KAg2SbS3 in P-1 was studied in r²SCAN, where its number of 3p electrons per potassium atom in filled states equals 6.0, its mean energy of the filled potassium 3p states measured from the valence band edge equals -13.73 eV, its number of 4d electrons per silver atom in filled states equals 9.8, its mean energy of the filled silver 4d states measured from the valence band edge equals -3.32 eV, its number of 5s electrons per antimony atom in filled states equals 1.7 and its mean energy of the filled antimony 5s states measured from the valence band edge equals -8.86 eV.
Within r²SCAN, SrAgAu4 in F-43m is found to have a mean atoms-in-molecules (AIM) basin volume for Sr of 17.1 Å^3, a mean atoms-in-molecules (AIM) basin volume for Ag of 21.5 Å^3 and a mean atoms-in-molecules (AIM) basin volume for Au of 21.2 Å^3.
Within r²SCAN, Sc5TaCo6 in Immm is found to have a calculated E_gap with SO coupling of 0.00 eV.
ScCuSi2 in Cmcm was studied in r²SCAN, where its mean atoms-in-molecules (AIM) basin volume for Sc equals 11.5 Å^3, its mean atoms-in-molecules (AIM) basin volume for Cu equals 13.6 Å^3 and its mean atoms-in-molecules (AIM) basin volume for Si equals 18.2 Å^3.
CsNpF6 in R-3 was studied in r²SCAN, where its magnitude of the spin contribution to the neptunium magnetic moment in the presence of SOC equals 1.65 Bohr magnetons and its total spin mag. moment incl. SO coupling equals 1.88 μB per formula unit.
Ti2Rh9Pd in P4/mmm was studied in r²SCAN (remark: metallic, and in good metals electrons carry most of the heat), where its K/G equals 1.93, its vl equals 6.17 km s⁻¹, its vt equals 3.41 km s⁻¹, its Debye velocity equals 3.80 km s⁻¹, its Debye characteristic temperature equals 470 K and its glass limit of κ_lat equals 1.2 W/m·K.
LaMgGeF in P4/nmm was studied in r²SCAN, where its K/G equals 1.54, its vl equals 5.17 km s⁻¹, its vt equals 3.05 km s⁻¹, its Debye velocity equals 3.38 km s⁻¹, its Debye characteristic temperature equals 370 K and its glass limit of κ_lat equals 0.85 W/m·K.
Within r²SCAN, CaNi2SiP in P4/nmm (remark: metallic, and in good metals electrons carry most of the heat) is found to have a K/G of 1.88, a vl of 6.69 km s⁻¹, a vt of 3.73 km s⁻¹, a Debye velocity of 4.16 km s⁻¹, a Debye characteristic temperature of 509 K and a glass limit of κ_lat of 1.3 W/m·K.
Within r²SCAN, Ca3Ce2HfP6 in C2/m is found to have a minimum Hf–P interatomic distance of 2.69 Å, a minimum Ce–P interatomic distance of 2.82 Å and a minimum Ca–P interatomic distance of 2.91 Å.
TiFeSn in Pnma was studied in r²SCAN, where its d ln M/d ln V equals 1.38 and its inverse volume compressibility equals 98.6 GPa.
Cs3CaGe2Cl9 in P-3m1 was studied in r²SCAN+rVV10, where its mean atomic volume equals 30 Å³ per atom.
Within r²SCAN, CaCoRhGe2 in I-4m2 is found to have an E_form of -0.6 eV atom⁻¹.